Simulation summary

ZnTe (F-43m, #216) by HSE06 => on-site force constant of Zn (in any direction) 5.2 eV/Å²
zinc blende GaP, interstitial zinc, q = +2 by r²SCAN => on-site force constant of Zn (in any direction) 5.6 eV/Å²
C (Fd-3m, #227), interstitial zinc, -1 charge state with 1 unpaired e⁻ by HSE06 (remark: from a small supercell, whose images affect the defect strongly) => on-site force constant of Zn (softest direction) 33.0 eV/Å², on-site force constant of Zn (intermediate direction) 38.9 eV/Å², on-site force constant of Zn (stiffest direction) 51.9 eV/Å²
cubic AlAs, interstitial zinc, q = +2 by PBEsol => on-site force constant of Zn (in any direction) 5.1 eV/Å²
wurtzite ZnO (P63mc) by PBEsol => on-site force constant of Zn (softest direction) 10.4 eV/Å², on-site force constant of Zn (intermediate direction) 10.9 eV/Å², on-site force constant of Zn (stiffest direction) 10.9 eV/Å²
sapphire (Al2O3), interstitial zinc, q = +2 by r²SCAN => on-site force constant of Zn (softest direction) 15.5 eV/Å², on-site force constant of Zn (intermediate direction) 15.5 eV/Å², on-site force constant of Zn (stiffest direction) 29.5 eV/Å²
zinc blende GaAs (F-43m, #216), interstitial zinc, q = +2 by r²SCAN => on-site force constant of Zn (in any direction) 4.7 eV/Å²
rutile SnO2 (P42/mnm, #136), zinc replacing tin, q = -2 by r²SCAN => on-site force constant of Zn (softest direction) 5.6 eV/Å², on-site force constant of Zn (intermediate direction) 8.2 eV/Å², on-site force constant of Zn (stiffest direction) 11.7 eV/Å²